{"compound": "Sr2RuAlO6", "space_group": "Fm-3m", "system": "ε_biax = +1% in the (001) plane", "method": "LDA", "remark": "not the ground state", "magnetic moment per atom [μ_B/atom]": 0.15}
{"compound": "Cu4PbSiS4Se2", "space_group": "Cm", "system": "ε_biax = -3.6% in the (001) plane", "method": "LDA", "D(E) averaged from about 0.4 eV below to about 0.4 eV above EF [states/eV per atom]": 0.333}
{"compound": "SrLaCu2Ge12", "space_group": "I4/mmm", "method": "r2SCAN", "heat of formation [eV per atom]": -0.02}
{"compound": "RbYbBr3", "space_group": "Pm-3m", "method": "PBEsol", "Poisson's ratio νH in the Hill approximation": 0.279, "speed of sound (longitudinal, polycrystalline) [km/s]": 2.982, "polycrystalline transverse sound velocity [km/s]": 1.650, "elastic Debye temperature θD [K]": 168.2}
{"compound": "ZnCd4S4Se", "space_group": "P1", "system": "-1.5% axial strain in the [010] direction", "method": "PBEsol", "strain energy Es [meV per atom]": 1.023, "uniaxial normal stress (compression negative) [GPa]": -0.809}
{"compound": "MgTaRuCu", "space_group": "F-43m", "method": "LDA", "average volume per atom [Å³/atom]": 14.4}
{"compound": "Hf5Ir4Pd", "space_group": "P4/mmm", "method": "PET-MAD-S 1.6 (machine-learned potential)", "elastic modulus C44 [GPa]": 55.91, "Poisson's ratio νH in the Hill approximation": 0.383, "speed of sound (longitudinal, polycrystalline) [km/s]": 3.793, "polycrystalline transverse sound velocity [km/s]": 1.653, "elastic Debye temperature θD [K]": 214.5}
{"compound": "IrRhZnAl", "space_group": "P-43m", "method": "SCAN", "D(E) averaged from about 0.4 eV below to about 0.4 eV above EF [states/eV per atom]": 0.266}
{"compound": "FePt2Zn", "space_group": "Pmmm", "system": "spins up-up-down", "method": "HSE06", "magnetic moment per atom [μ_B/atom]": 0.35}
{"compound": "VMo2Se4Te2", "space_group": "P3m1", "system": "on the lattice of NbMo2Se4Te2", "method": "TM", "largest local magnetic moment (spin contribution) [Bohr magnetons]": 1.002}
{"compound": "TiMo3Se2Te6", "space_group": "P3m1", "system": "in the ZrMo3Se2Te6 lattice", "method": "r2SCAN+rVV10", "D(E) averaged from about 0.4 eV below to about 0.4 eV above EF [states/eV per atom]": 0.231}
{"compound": "GeTe", "space_group": "I4/mmm", "method": "r2SCAN+rVV10", "D(E) averaged from about 0.2 eV below to about 0.2 eV above EF [states/eV per atom]": 0.211, "average vF [10⁵ m/s]": 8.149}
{"compound": "Ba2Lu2O5", "space_group": "Ima2", "method": "PBEsol+D3(BJ)", "calculated band gap [eV]": 2.21}
{"compound": "YScO3", "space_group": "Pnma", "method": "HSE06", "optical absorption threshold at 10 per micron [eV]": 6.660, "R at 589 nm [%]": 11.22, "refractive index at a wavelength of 589 nm": 2.007, "k (589 nm)": 0.000, "refractive index at a wavelength of 193 nm": 2.682, "k (193 nm)": 0.027}
{"compound": "Pb5CdSn2Se8", "space_group": "Cm", "method": "LDA", "remark": "doubtful", "me* [m0]": 0.17}
{"compound": "Cu4ReTe3Se", "space_group": "Cm", "method": "AM05", "D(E) averaged from about 0.2 eV below to about 0.2 eV above EF [states/eV per atom]": 0.822}